Relaxed structures from a DFT study of Y on Ga's site at the threading screw (c-type) dislocation in GaN (P63mc)

They can include metastable forms and reference structures, such as a clean host or a free molecule. Learned potentials proposed many of the starting structures, and made any amorphous part.

The defect in the dipole's cell (Ga335N336Y, charge +1, net moment 1 μB), relaxed in r2SCAN:
672
Lattice="17.5781 -19.2567 2.5678 20.6375 19.2567 -2.5087 0 0 10.3674" pbc="T T T"
N 16.957 10.542 -1.312
N 23.307 10.571 -1.32
N 15.366 13.311 -1.322
N 24.895 13.332 -1.3
N 20.134 10.555 -1.238
N 18.542 13.314 -1.152
N 21.719 13.327 -1.152
N 23.295 16.093 -0.982
Ga 13.748 8.692 -0.892
Ga 26.517 8.735 -0.931
N 20.116 16.083 -0.915
Ga 15.341 11.451 -0.756
Ga 24.924 11.479 -0.75
Ga 15.344 5.946 -0.654
Ga 24.903 6.008 -0.743
Ga 16.937 8.703 -0.671
Ga 23.321 8.736 -0.696
Ga 20.132 8.717 -0.605
Ga 18.535 11.456 -0.596
Ga 21.729 11.472 -0.598
Ga 18.538 5.964 -0.52
Ga 21.727 5.978 -0.548
Ga 16.938 14.199 -0.513
Ga 23.324 14.222 -0.507
Ga 20.13 14.211 -0.434
Ga 16.953 3.211 -0.338
Ga 20.141 3.224 -0.308
N 4.256 3.24 -0.244
Ga 18.528 16.955 -0.189
Ga 21.712 16.963 -0.205
Ga 12.203 0.46 0.015
Ga 15.388 0.465 -0.019
Ga 18.572 0.469 -0.015
Ga 21.749 0.483 -0.021
N 32.831 3.235 0.018
N 7.501 3.229 0.063
N 9.27 0.387 0.232
Ga 2.642 2.288 0.241
Ga 23.382 -2.26 0.372
Ga 5.835 2.285 0.357
Ga 34.477 2.283 0.406
N 31.23 5.962 0.435
Ga 13.827 -2.285 0.471
N 29.596 3.177 0.539
N 9.055 5.948 0.512
N 28.277 -3.191 0.603
Ga 26.581 -2.26 0.644
Ga 31.302 2.27 0.707
N 10.62 8.702 0.718
N 29.654 8.73 0.696
Ga 24.974 -5.024 0.808
N 8.951 -3.145 0.766
N 10.745 3.212 0.811
Ga 32.879 5.034 0.833
N 29.79 -5.96 0.881
N 7.431 -5.923 0.902
Ga 12.244 -5.023 0.894
Ga 10.637 -2.244 0.928
Ga 9.056 2.382 0.875
Ga 7.396 5.027 0.88
N 28.055 5.963 0.852
N 12.223 5.944 0.982
N 26.48 8.734 1.024
Ga 10.651 -7.769 1.119
Ga 26.562 -7.797 1.11
N 13.79 8.698 1.063
N 26.464 3.178 1.174
Ga 29.7 5.022 1.235
N 24.888 5.964 1.208
Ga 8.985 7.771 1.166
N 15.377 11.456 1.199
N 24.896 11.498 1.205
Ga 9.065 -4.984 1.348
Ga 28.139 -5.033 1.253
N 5.817 -3.163 1.311
N 31.343 -3.154 1.313
N 15.371 5.921 1.302
N 16.957 8.694 1.284
N 20.133 8.707 1.348
N 23.304 8.727 1.257
N 13.803 3.137 1.436
Ga 10.584 5.019 1.399
N 18.548 5.936 1.434
N 21.724 5.948 1.406
N 18.547 11.461 1.357
N 21.719 11.483 1.355
N 16.969 14.212 1.439
N 23.307 14.252 1.448
Ga 7.477 -7.769 1.473
Ga 29.735 -7.804 1.496
N 23.327 3.177 1.545
Ga 28.11 7.804 1.491
N 20.132 14.234 1.519
N 34.516 -3.175 1.595
Ga 28.112 2.265 1.585
N 16.973 3.165 1.618
N 20.151 3.179 1.648
Ga 12.163 7.78 1.556
N 7.169 -0.37 1.661
Ga 26.518 5.055 1.717
Ga 13.753 10.529 1.686
Ga 26.522 10.568 1.686
N 21.715 17 1.749
Ga 31.32 -5.05 1.774
Ga 5.878 -5.03 1.774
Ga 29.708 -2.31 1.834
N 4.172 -0.391 1.811
N 29.543 -0.345 1.816
Ga 24.924 7.816 1.8
N 18.544 16.988 1.765
Ga 7.401 -2.253 1.883
N 1.033 -0.412 1.873
N 15.416 0.394 1.937
N 18.589 0.416 1.941
N 21.769 0.42 1.936
N 24.957 0.385 1.893
Ga 13.752 5.024 1.872
Ga 15.346 7.779 1.853
Ga 16.944 10.529 1.918
Ga 23.332 10.563 1.91
Ga 15.354 13.265 1.904
Ga 24.931 13.319 1.927
N 32.884 -0.406 2.017
N 36.08 -0.417 1.964
N 12.255 0.29 1.969
Ga 23.334 5.059 2.024
Ga 18.541 7.792 1.994
Ga 21.736 7.804 1.976
Ga 20.14 10.543 1.992
N 28.242 0.308 2.054
Ga 12.231 2.218 2.051
Ga 16.949 5.039 2.091
Ga 20.142 5.051 2.136
Ga 18.547 13.276 2.075
Ga 21.736 13.301 2.077
Ga 4.255 -2.28 2.191
N 20.205 -2.33 2.247
Ga 24.938 2.307 2.181
N 2.624 2.35 2.197
Ga 23.33 16.056 2.245
N 15.412 -16.024 2.319
N 18.619 -16.022 2.261
N 17.017 -2.338 2.265
N 23.402 -2.334 2.331
Ga 32.919 -2.317 2.276
Ga 8.81 0.342 2.309
Ga 15.381 2.286 2.309
N 5.81 2.38 2.307
Ga 20.138 16.037 2.312
N 13.838 -2.362 2.422
Ga 18.562 2.299 2.376
Ga 21.747 2.308 2.351
N 34.441 2.341 2.366
N 17.007 -13.288 2.504
N 20.217 -13.286 2.515
N 18.613 -5.074 2.477
N 21.809 -5.07 2.535
N 13.799 -13.285 2.645
N 18.611 -10.55 2.605
N 17.012 -7.814 2.622
N 20.213 -7.811 2.617
N 15.419 -5.082 2.572
N 26.608 -2.418 2.626
Ga 2.613 0.462 2.6
Ga 5.725 0.473 2.587
N 23.429 -13.291 2.698
N 15.406 -10.552 2.674
N 21.817 -10.551 2.69
Ga 13.848 -0.461 2.743
Ga 17.005 -0.455 2.685
Ga 26.452 -0.543 2.706
Ga 20.176 -0.447 2.68
Ga 23.344 -0.438 2.697
Ga 34.509 0.451 2.74
Ga 37.673 0.454 2.693
N 31.209 2.356 2.689
Ga 17.028 -16.971 2.819
N 13.813 -7.817 2.78
N 23.411 -7.812 2.767
N 12.232 -5.092 2.846
N 24.999 -5.078 2.762
Ga 31.315 0.461 2.831
N 8.969 2.269 2.83
N 7.424 5.058 2.833
N 32.845 5.066 2.79
N 25.018 -10.555 2.93
N 12.2 -10.538 2.888
N 10.681 -2.422 2.888
Ga 18.61 -3.204 2.966
Ga 21.787 -3.197 3.006
Ga 4.208 3.211 2.982
Ga 15.424 -14.221 3.127
Ga 18.612 -14.221 3.065
N 10.609 -7.772 3.076
N 26.603 -7.804 3.065
Ga 15.443 -3.212 3.055
Ga 10.723 -0.536 3.102
N 9.03 7.762 3.124
Ga 21.797 -14.223 3.153
Ga 17.017 -11.471 3.234
Ga 20.201 -11.469 3.243
Ga 17.025 -5.963 3.195
Ga 20.201 -5.957 3.18
N 28.206 -5.06 3.207
Ga 24.953 -3.208 3.203
Ga 32.872 3.191 3.239
N 29.653 5.081 3.194
Ga 15.43 -8.72 3.331
Ga 18.611 -8.716 3.254
Ga 21.791 -8.716 3.329
Ga 23.373 -5.962 3.323
N 9.01 -4.991 3.309
Ga 7.382 3.176 3.275
Ga 13.83 -11.465 3.374
Ga 23.384 -11.474 3.411
N 7.431 -7.753 3.43
Ga 13.853 -5.975 3.37
Ga 12.303 -3.242 3.353
N 10.628 4.968 3.361
N 28.067 7.812 3.447
N 29.782 -7.798 3.453
N 27.925 2.534 3.522
N 12.203 7.749 3.514
Ga 10.648 -11.465 3.647
Ga 12.238 -8.704 3.551
Ga 24.97 -8.722 3.556
Ga 26.547 -5.968 3.644
N 13.786 10.523 3.642
N 26.486 10.572 3.642
Ga 10.655 -5.934 3.709
N 5.844 -4.98 3.732
N 31.384 -5.049 3.731
N 26.432 5.106 3.668
Ga 8.98 5.918 3.737
Ga 31.3 5.968 3.661
Ga 28.167 -3.259 3.825
N 29.861 -2.311 3.781
N 7.432 -2.171 3.842
Ga 29.674 3.264 3.767
N 13.796 4.984 3.829
N 15.374 7.763 3.808
N 24.882 7.828 3.753
Ga 9.062 -8.694 3.873
Ga 28.146 -8.725 3.905
N 18.546 7.782 3.948
N 21.719 7.796 3.929
Ga 10.569 8.685 3.946
Ga 29.703 8.727 3.923
N 16.956 10.539 3.873
N 20.136 10.55 3.945
N 23.307 10.572 3.863
N 15.361 13.305 3.862
N 24.896 13.332 3.883
Ga 9.082 -3.166 3.97
N 12.244 2.175 3.997
Ga 10.567 3.132 4.002
N 16.964 5.01 4.045
N 23.296 5.039 3.978
N 18.549 13.299 4.03
N 21.721 13.326 4.032
Ga 29.74 -5.983 4.111
Ga 7.479 -5.93 4.13
N 4.258 -2.233 4.147
Ga 28.077 0.748 4.1
N 24.866 2.278 4.129
N 20.133 5.026 4.089
Ga 28.102 5.987 4.076
N 32.975 -2.304 4.223
Ga 12.154 5.924 4.21
N 23.299 16.092 4.201
N 15.384 2.245 4.262
N 18.558 2.262 4.33
N 21.723 2.27 4.304
Ga 13.748 8.688 4.292
Ga 26.517 8.737 4.252
N 20.125 16.077 4.267
Ga 26.444 3.338 4.434
Ga 24.897 6.019 4.441
Ga 15.338 11.445 4.429
Ga 24.924 11.48 4.433
Ga 31.352 -3.28 4.539
Ga 5.901 -3.176 4.536
N 5.857 0.536 4.519
Ga 15.343 5.945 4.53
Ga 16.937 8.701 4.514
Ga 23.319 8.739 4.488
N 16.983 -0.492 4.64
N 20.169 -0.484 4.634
N 23.347 -0.475 4.649
N 2.657 0.502 4.552
N 37.696 0.492 4.644
Ga 21.726 5.978 4.636
Ga 20.133 8.714 4.579
Ga 18.538 11.447 4.589
Ga 21.729 11.472 4.586
N 13.782 -0.51 4.699
N 26.539 -0.4 4.675
N 34.548 0.497 4.678
Ga 13.744 3.196 4.659
Ga 18.537 5.963 4.664
Ga 16.947 14.172 4.676
Ga 20.132 14.207 4.75
Ga 23.325 14.221 4.677
N 17.008 -16.919 4.776
Ga 34.541 -3.258 4.818
Ga 29.784 -0.58 4.751
N 31.409 0.431 4.847
Ga 16.953 3.21 4.845
Ga 23.319 3.242 4.77
N 18.602 -3.228 4.921
Ga 7.515 -0.403 4.9
N 4.257 3.241 4.94
Ga 20.141 3.224 4.876
N 18.607 -14.176 5.019
N 15.396 -3.233 5.011
N 21.808 -3.223 4.963
Ga 4.27 -0.45 5.045
Ga 18.537 16.949 4.992
Ga 21.716 16.962 4.978
N 15.407 -14.183 5.083
N 21.804 -14.168 5.106
N 17.007 -5.969 5.149
N 20.213 -5.966 5.134
Ga 1.078 -0.463 5.102
N 10.471 -0.407 5.083
Ga 24.937 0.516 5.098
N 17.008 -11.444 5.187
N 20.21 -11.44 5.196
N 18.611 -8.705 5.207
N 25.018 -3.212 5.161
Ga 33.019 -0.542 5.168
Ga 36.126 -0.475 5.195
Ga 12.203 0.46 5.199
Ga 15.388 0.465 5.165
Ga 18.572 0.469 5.169
Ga 21.751 0.483 5.161
N 7.502 3.231 5.247
N 32.84 3.228 5.198
N 13.805 -11.446 5.329
N 15.406 -8.707 5.285
N 21.814 -8.707 5.283
N 13.799 -5.962 5.326
N 23.416 -5.966 5.28
N 12.17 -3.206 5.316
N 23.41 -11.454 5.365
N 9.271 0.388 5.416
Ga 2.643 2.288 5.425
Ga 15.422 -16.057 5.548
Ga 18.608 -16.05 5.489
N 12.202 -8.696 5.507
N 25.007 -8.732 5.513
Ga 17.008 -2.285 5.494
Ga 20.192 -2.279 5.475
Ga 5.835 2.286 5.542
N 10.615 -11.447 5.604
N 26.592 -5.999 5.601
Ga 23.375 -2.258 5.558
Ga 34.481 2.266 5.601
N 31.233 5.961 5.621
Ga 17.015 -13.302 5.733
Ga 20.197 -13.298 5.744
N 10.593 -5.933 5.669
Ga 18.608 -5.037 5.707
Ga 13.827 -2.284 5.654
N 29.598 3.19 5.721
N 9.057 5.951 5.696
Ga 18.608 -10.546 5.835
N 9.021 -8.693 5.829
Ga 20.202 -7.79 5.847
Ga 15.426 -5.039 5.803
Ga 21.791 -5.031 5.764
N 28.172 -3.312 5.751
Ga 26.564 -2.251 5.813
Ga 13.833 -13.304 5.871
Ga 23.378 -13.308 5.925
Ga 15.424 -10.548 5.905
Ga 21.792 -10.548 5.919
N 28.192 -8.737 5.862
Ga 17.018 -7.793 5.853
N 8.952 -3.145 5.949
Ga 31.302 2.301 5.875
N 10.622 8.71 5.903
N 29.655 8.73 5.881
Ga 13.835 -7.789 6.011
Ga 23.384 -7.794 5.997
Ga 24.968 -5.028 5.989
N 10.746 3.214 5.995
Ga 32.882 5.034 6.026
N 28.057 5.963 6.034
Ga 12.243 -10.537 6.115
N 29.776 -5.974 6.069
N 7.431 -5.922 6.086
Ga 12.245 -5.022 6.078
Ga 10.637 -2.244 6.112
Ga 9.057 2.384 6.059
Ga 7.398 5.03 6.064
Ga 24.973 -10.568 6.159
N 12.223 5.947 6.166
N 13.79 8.706 6.247
N 26.48 8.734 6.208
Ga 10.651 -7.767 6.303
Ga 26.549 -7.817 6.297
Ga 28.1 -5.094 6.45
N 26.463 3.18 6.369
Ga 29.7 5.027 6.429
N 24.89 5.964 6.394
Ga 8.987 7.776 6.35
N 23.304 8.728 6.441
N 15.373 11.472 6.384
N 24.895 11.499 6.389
Ga 9.065 -4.983 6.532
N 5.819 -3.163 6.495
N 31.309 -3.164 6.494
N 15.371 5.924 6.486
N 16.955 8.7 6.468
N 20.131 8.71 6.532
N 18.544 11.468 6.542
N 21.718 11.484 6.539
N 29.177 -0.611 6.615
N 13.803 3.138 6.619
Ga 10.585 5.021 6.583
N 18.546 5.939 6.618
N 21.722 5.951 6.59
N 16.963 14.23 6.63
N 23.306 14.253 6.632
Ga 7.478 -7.767 6.657
Ga 29.733 -7.816 6.68
Ga 28.109 2.251 6.74
N 23.322 3.183 6.727
Ga 12.163 7.784 6.74
Ga 28.11 7.805 6.675
N 20.13 14.236 6.703
N 34.544 -3.222 6.773
N 7.171 -0.37 6.845
N 16.972 3.167 6.802
N 20.149 3.181 6.832
Ga 29.568 -2.469 6.907
Ga 26.521 5.059 6.905
Ga 13.753 10.537 6.872
Ga 26.521 10.568 6.87
N 18.543 16.99 6.947
N 21.713 17 6.933
Ga 31.313 -5.063 6.965
Ga 5.879 -5.03 6.958
N 4.176 -0.391 6.995
Ga 15.345 7.782 7.037
Ga 24.924 7.818 6.985
Ga 7.402 -2.252 7.067
N 33.038 -0.498 7.089
N 1.045 -0.413 7.056
N 36.114 -0.423 7.149
N 15.416 0.394 7.121
N 18.587 0.417 7.125
N 21.761 0.423 7.118
N 24.931 0.399 7.066
Ga 13.752 5.025 7.056
Ga 16.94 10.537 7.102
Ga 23.331 10.564 7.094
Ga 15.346 13.287 7.091
Ga 24.93 13.319 7.111
N 28.244 0.233 7.15
N 12.256 0.291 7.153
Ga 12.231 2.219 7.234
Ga 23.332 5.062 7.208
Ga 18.539 7.795 7.178
Ga 21.734 7.807 7.16
Ga 20.137 10.547 7.176
Ga 16.948 5.041 7.274
Ga 20.14 5.054 7.32
Ga 18.541 13.286 7.262
Ga 21.734 13.302 7.261
N 18.619 -16.022 7.445
Ga 32.965 -2.359 7.443
Ga 4.257 -2.28 7.375
N 17.017 -2.338 7.449
N 20.206 -2.329 7.431
Ga 24.927 2.313 7.363
N 2.626 2.351 7.381
Ga 23.328 16.056 7.429
N 15.41 -16.027 7.505
N 23.405 -2.329 7.518
Ga 8.812 0.343 7.492
Ga 15.381 2.286 7.492
Ga 21.743 2.311 7.535
N 5.811 2.381 7.491
Ga 20.134 16.039 7.496
N 13.839 -2.362 7.606
Ga 18.561 2.3 7.56
N 34.44 2.32 7.559
N 17.007 -13.289 7.688
N 20.217 -13.285 7.699
N 18.614 -5.074 7.661
N 21.812 -5.068 7.719
N 13.798 -13.288 7.828
N 18.612 -10.55 7.789
N 17.012 -7.815 7.806
N 20.215 -7.809 7.801
N 15.42 -5.082 7.756
N 26.618 -2.38 7.794
Ga 2.619 0.462 7.784
Ga 5.728 0.474 7.771
N 23.431 -13.288 7.883
N 15.406 -10.553 7.858
N 21.819 -10.548 7.874
N 25.008 -5.065 7.945
Ga 13.848 -0.461 7.927
Ga 17.004 -0.455 7.869
Ga 26.394 -0.523 7.906
Ga 20.171 -0.447 7.864
Ga 23.33 -0.434 7.881
Y 31.061 0.142 7.869
Ga 34.522 0.42 7.92
Ga 37.688 0.453 7.877
N 31.193 2.353 7.852
Ga 17.029 -16.972 8.003
N 13.814 -7.817 7.964
N 23.415 -7.806 7.952
N 12.233 -5.092 8.03
N 8.97 2.271 8.015
N 7.426 5.06 8.017
N 32.848 5.056 7.978
N 12.201 -10.538 8.072
N 25.022 -10.546 8.116
N 10.681 -2.422 8.072
Ga 18.613 -14.221 8.249
Ga 15.443 -3.212 8.239
Ga 18.611 -3.204 8.15
Ga 21.791 -3.196 8.19
Ga 4.209 3.212 8.166
Ga 15.424 -14.223 8.312
Ga 21.798 -14.221 8.337
N 10.609 -7.772 8.26
N 26.612 -7.779 8.254
Ga 10.723 -0.536 8.285
N 9.033 7.766 8.307
Ga 17.018 -11.471 8.418
Ga 20.203 -11.468 8.427
Ga 18.612 -8.715 8.437
Ga 17.026 -5.964 8.378
Ga 20.204 -5.956 8.364
N 28.225 -4.991 8.416
Ga 24.973 -3.195 8.38
Ga 32.845 3.166 8.422
N 29.64 5.066 8.386
Ga 15.43 -8.721 8.515
Ga 21.795 -8.713 8.513
Ga 23.381 -5.954 8.506
N 9.01 -4.991 8.493
Ga 12.303 -3.242 8.537
Ga 7.383 3.178 8.459
N 10.629 4.97 8.544
Ga 13.83 -11.467 8.558
Ga 23.387 -11.469 8.596
N 7.432 -7.753 8.614
N 29.784 -7.78 8.637
Ga 13.853 -5.975 8.554
N 28.066 7.807 8.631
Ga 12.239 -8.704 8.735
Ga 24.977 -8.71 8.742
N 27.934 2.429 8.69
N 12.204 7.752 8.698
Ga 10.649 -11.464 8.833
Ga 26.563 -5.934 8.837
Ga 31.296 5.955 8.843
N 13.787 10.529 8.827
N 26.486 10.571 8.826
Ga 10.655 -5.934 8.893
N 5.844 -4.98 8.916
N 31.381 -5.003 8.921
N 29.926 -2.118 8.906
Ga 29.677 3.233 8.938
N 26.442 5.083 8.854
Ga 8.981 5.921 8.92
N 24.885 7.82 8.938
Ga 28.242 -3.158 9.036
N 7.431 -2.171 9.026
N 13.796 4.985 9.013
N 15.374 7.765 8.992
Ga 9.062 -8.694 9.057
Ga 28.15 -8.715 9.089
N 18.546 7.783 9.131
N 21.719 7.797 9.113
Ga 10.571 8.691 9.13
Ga 29.702 8.723 9.107
Ga 9.082 -3.166 9.154
N 12.244 2.175 9.18
Ga 10.568 3.133 9.186
N 16.965 5.011 9.228
N 23.298 5.037 9.162
Ga 29.747 -5.961 9.297
Ga 7.479 -5.93 9.313
N 4.256 -2.233 9.331
N 24.863 2.272 9.312
N 20.134 5.027 9.273
Ga 28.102 5.983 9.264
N 32.969 -2.245 9.409
Ga 28.059 0.679 9.401
N 15.384 2.245 9.446
Ga 12.154 5.926 9.393
N 18.558 2.262 9.514
N 21.724 2.27 9.488
Ga 26.462 3.304 9.603
Ga 5.901 -3.176 9.72
Ga 31.338 -3.208 9.716
N 2.656 0.501 9.736
N 5.856 0.535 9.703
N 16.983 -0.492 9.824
N 20.169 -0.484 9.818
N 23.345 -0.475 9.834
N 37.693 0.493 9.831
Ga 13.745 3.196 9.842
N 13.781 -0.51 9.883
N 26.515 -0.411 9.854
N 34.537 0.492 9.883
N 17.011 -16.919 9.96
Ga 34.526 -3.227 10.006
Ga 23.321 3.242 9.956
N 18.604 -3.229 10.105
N 21.813 -3.222 10.147
Ga 7.514 -0.404 10.084
N 31.431 0.548 10.078
N 18.608 -14.175 10.203
N 15.396 -3.233 10.195
Ga 4.269 -0.45 10.229
N 15.406 -14.186 10.266
N 21.805 -14.166 10.29
N 17.008 -5.969 10.332
N 20.215 -5.965 10.318
N 25.036 -3.207 10.343
Ga 1.076 -0.463 10.286
N 10.47 -0.408 10.267
Ga 29.836 -0.428 10.281
Ga 24.925 0.52 10.295
N 17.007 -11.445 10.371
N 20.211 -11.439 10.38
N 18.612 -8.705 10.39
Ga 32.976 -0.469 10.41
Ga 36.123 -0.475 10.375
N 13.805 -11.449 10.512
N 23.413 -11.449 10.549
N 15.406 -8.708 10.469
N 21.817 -8.705 10.467
N 13.799 -5.963 10.51
N 23.424 -5.962 10.463
N 12.17 -3.207 10.5
Ga 15.418 -16.063 10.729
Ga 18.609 -16.049 10.673
N 12.202 -8.699 10.691
N 25.017 -8.719 10.697
Ga 17.008 -2.285 10.678
Ga 20.195 -2.279 10.658
N 10.613 -11.455 10.788
N 26.62 -5.961 10.79
Ga 17.014 -13.304 10.917
Ga 20.198 -13.297 10.928
N 10.592 -5.934 10.852
Ga 18.61 -5.037 10.891
Ga 21.794 -5.031 10.948
Ga 18.608 -10.546 11.019
N 9.021 -8.695 11.012
N 28.198 -8.729 11.045
Ga 17.018 -7.794 11.037
Ga 20.203 -7.79 11.031
Ga 15.427 -5.039 10.986
Ga 13.831 -13.309 11.056
Ga 23.38 -13.305 11.109
Ga 15.424 -10.55 11.088
Ga 21.793 -10.546 11.103
Ga 13.834 -7.791 11.194
Ga 23.387 -7.792 11.181
Ga 24.978 -10.56 11.342
Ga 12.241 -10.542 11.299
